{"formula": "Ho2O2Se", "sg": "P-3m1, No. 164", "xc": "DFT (r2SCAN)", "electron polaron coupling constant α": 1.59, "binding energy of the electron polaron [meV]": 82, "polaronic electron mass [m_e]": 0.83, "Frohlich coupling strength for holes": 1.92, "binding energy E_pol of a hole polaron [meV]": 100, "m* (hole polaron) [m_e]": 1.2}
{"formula": "Ba3Si6O12N2", "sg": "P-3, No. 147", "xc": "DFT (r2SCAN)", "electron polaron coupling constant α": 3.14, "binding energy of the electron polaron [meV]": 155, "polaronic electron mass [m_e]": 1.0, "Frohlich coupling strength for holes": 6.34, "average LO phonon energy [meV]": 47}
{"formula": "MgTeO4", "sg": "P2/c, No. 13", "xc": "DFT (r2SCAN)", "electron polaron coupling constant α": 1.50, "binding energy of the electron polaron [meV]": 114, "polaronic electron mass [m_e]": 0.52, "Frohlich coupling strength for holes": 5.40, "binding energy E_pol of a hole polaron [meV]": 440, "average LO phonon energy [meV]": 75}
{"formula": "KSnAs", "sg": "P63mc, No. 186", "xc": "r2SCAN+rVV10 and r2SCAN", "electron polaron coupling constant α": 0.223, "binding energy of the electron polaron [meV]": 4.7, "polaronic electron mass [m_e]": 0.11, "Frohlich coupling strength for holes": 0.457, "binding energy E_pol of a hole polaron [meV]": 9.8, "m* (hole polaron) [m_e]": 0.44}
{"formula": "SiTe", "sg": "C2, No. 5", "xc": "r2SCAN+rVV10 and r2SCAN", "electron polaron coupling constant α": 0.254, "binding energy of the electron polaron [meV]": 5.2, "polaronic electron mass [m_e]": 0.38, "Frohlich coupling strength for holes": 0.270, "binding energy E_pol of a hole polaron [meV]": 6.0, "m* (hole polaron) [m_e]": 0.39}
{"formula": "Y3PO3", "sg": "C2/m, No. 12", "xc": "DFT (r2SCAN)", "electron polaron coupling constant α": 2.50, "binding energy of the electron polaron [meV]": 135, "polaronic electron mass [m_e]": 2.6, "Frohlich coupling strength for holes": 1.88, "binding energy E_pol of a hole polaron [meV]": 102, "m* (hole polaron) [m_e]": 0.90}
{"formula": "Tl3PbCl5", "sg": "P41", "xc": "r2SCAN+rVV10 and r2SCAN", "electron polaron coupling constant α": 4.71, "binding energy of the electron polaron [meV]": 99, "Frohlich coupling strength for holes": 6.88, "average LO phonon energy [meV]": 20}
{"formula": "Ba2CaTe3", "sg": "P-3m1", "xc": "r2SCAN+rVV10 and r2SCAN", "electron polaron coupling constant α": 1.50, "binding energy of the electron polaron [meV]": 31, "polaronic electron mass [m_e]": 0.51, "Frohlich coupling strength for holes": 1.58, "binding energy E_pol of a hole polaron [meV]": 33, "m* (hole polaron) [m_e]": 0.61}
{"formula": "As2O5", "sg": "P41212, No. 92", "xc": "DFT (r2SCAN)", "electron polaron coupling constant α": 1.62, "binding energy of the electron polaron [meV]": 123, "polaronic electron mass [m_e]": 0.54, "Frohlich coupling strength for holes": 5.39, "binding energy E_pol of a hole polaron [meV]": 437, "average LO phonon energy [meV]": 75}
{"formula": "GaAl7N8", "sg": "Cm, No. 8", "xc": "DFT (r2SCAN)", "electron polaron coupling constant α": 0.685, "binding energy of the electron polaron [meV]": 76, "polaronic electron mass [m_e]": 0.35, "Frohlich coupling strength for holes": 1.48, "binding energy E_pol of a hole polaron [meV]": 166, "m* (hole polaron) [m_e]": 1.8}
{"formula": "Rb3AlO3", "sg": "C2/m, No. 12", "xc": "DFT (r2SCAN)", "electron polaron coupling constant α": 3.22, "binding energy of the electron polaron [meV]": 119, "polaronic electron mass [m_e]": 0.79, "average LO phonon energy [meV]": 35}
{"formula": "TaRhGe", "sg": "F-43m, No. 216", "xc": "DFT (r2SCAN)", "electron polaron coupling constant α": 0.184, "binding energy of the electron polaron [meV]": 6.2, "polaronic electron mass [m_e]": 0.28, "average LO phonon energy [meV]": 34}